With HSE06 hybrid DFT, we obtain for YScN2 in P4/mmm a calculated band gap of 1.02 eV.
With DFT (PBE), we obtain for the (001) surface of Ta2NbC3 in I4/mmm (film 6.7 angstroms in thickness) a surface energy of 1.48 J/m².
Calculations on an ultrathin sheet of SnMoS4 in Cm (layer count 2) with PBE+D3(BJ) yield a density of states within about 0.2 eV of the Fermi level of 0.335 states/eV per atom.
With DFT (PBE), we obtain for Cs3TlPb4Br12 in Pm a formation energy of -1.32 eV per atom.
With PBE0@PBE, we obtain for the (010) surface of Ta2O5 in Cmmm (13.0 Å film) a calculated band gap of 3.45 eV. Measurements on bulk Ta2O5 (phase not stated) find a band gap of 3.9 eV.
With r2SCAN meta-GGA, we obtain for CdBe4S3Se2 in R3m a volume of 17.6 Å³ per atom.
With r2SCAN+D3(BJ), we obtain for In7Sb7S7PTe13 in R3 a lattice constant a of 10.79 Å and a lattice constant c of 29.55 Å.
Calculations on Ga8PAs7 in Cm with revPBE yield a volume of 24.1 Å³ per atom.